| Compound | Symmetry | Case | Method | Remark | Result |
|---|---|---|---|---|---|
| wolframite-type ScNbO4 | P2/c | V substituting for Sc, 1 in 4 | DFT (PBEsol) | - | cell spin magnetic moment 2 μ_B; largest on-site spin moment 1.473 μ_B |
| Ti-W-In compound Ti4WIn3 | P4/mmm | W_In⁰ center (13-fold site), 32 atoms/cell | r2SCAN meta-GGA | - | average DOS within approximately ±0.4 eV of the Fermi level 0.706 states/eV per atom |
| TaNbMoMn | F-43m | (110) surface, 6.6 Å film | DFT (PBEsol) | - | work function φ 4.7 eV |
| MgP4 (magnesium tetraphosphide) | P21/c | - | r2SCAN meta-GGA | - | median photon energy hν for optical transitions 4.849 eV |
| Sc5Ag4Al | P4/mmm | - | HSE06 hybrid DFT | - | calculated Eg 0.0 eV |
| Rh-Ag-Zn compound Rh2AgZn3 | P4/mmm | - | DFT (PBEsol) | - | incompressibility 161 GPa |
| N2 S1 Te2 Y4 | C2/m | Vac_Te⁰ center, 27 atoms/cell | DD-RSH-CAM | doubtful: the moment doesn't fit the electron count, so bands are partly filled on this k-mesh | calculated widest band gap in the vicinity of the Fermi level 1.009 eV; calculated energy separation between the highest filled and lowest empty states 0.000 eV; cell spin magnetic moment 1 μ_B; largest on-site spin moment 0.042 μ_B |
| Mn2Hf3S8 (manganese hafnium sulfide) | C2/m | - | GAM | - | volume 22 Å^3/atom |